Computed values

[PBEsol] TiMoN (I-4m2, No. 119): softest optical mode frequency at q = 0 (negative if unstable) = 178.0 cm-1, phonon-induced electrical resistivity parallel to the basal plane at room temperature = 48.64 uOhm cm, ρph(300 K) along c = 57.03 uOhm cm, EPC constant λ = 0.474, electron mean free path (EMFP) at room temperature = 3.648 nm
[r2SCAN] TiMo2 (P-3m1, No. 164): softest optical mode frequency at q = 0 (negative if unstable) = 184.0 cm-1, phonon-induced electrical resistivity parallel to the basal plane at room temperature = 16.66 uOhm cm, ρph(300 K) along c = 15.88 uOhm cm, EPC constant λ = 0.525, electron mean free path (EMFP) at room temperature = 4.797 nm
[MACE-MPA-0 (machine-learned potential)] Ta2MoN3 (P-62m, No. 189): softest optical mode frequency at q = 0 (negative if unstable) = 41.53 cm-1
[PET-OMAD-S (machine-learned potential)] InB3N4 (P-43m, No. 215): softest optical mode frequency at q = 0 (negative if unstable) = 279.7 cm-1, average lattice thermal conductivity at room temperature = 16.43 W/(m·K), lattice thermal conductivity (κxx + κyy + κzz)/3 at room temperature with one isotope per element = 16.61 W/(m·K)
[PBEsol] alpha-Li2O, -1% biaxial strain in the (001) plane: softest optical mode frequency at q = 0 (negative if unstable) = 459.9 cm-1, κL,c(300 K) = 22.71 W/(m·K)
[vdW-DF-C09] LaAuGa (P6_3/mmc, No. 194): softest optical mode frequency at q = 0 (negative if unstable) = 36.43 cm-1
[rev-vdW-DF2] SiC (P-6m2), -1.5% biaxial strain in the (0001) plane, other dimensions held: softest optical mode frequency at q = 0 (negative if unstable) = 67.14 cm-1
[PBEsol] 3R-CuGaO2: softest optical mode frequency at q = 0 (negative if unstable) = 130.6 cm-1, average lattice thermal conductivity at room temperature = 28.48 W/(m·K), lattice thermal conductivity (κxx + κyy + κzz)/3 at room temperature with one isotope per element = 29.08 W/(m·K)